Calculated properties

Calculations on Na at an Zr site in a-Zr41Si11N48 (mean value over the sites sampled) with DFT-r2SCAN (remark: not checked against measurements; a learned potential made the glass; other atoms move most in some hops; some hops don't start from their lowest state; some hops differ from the host atom's; sites were chosen for an easy hop of the host's atom) yield an excess activation energy of vacancy-mediated hopping over Zr's own (hop barrier difference less vacancy binding) of -1.13 eV.